First-principles data

GGA-PBEsol gives alpha-O₃Ti₂ (remark: doubtful) a mean density of states in a window of roughly ±0.2 eV centred on EF of 0.410 states/eV per atom.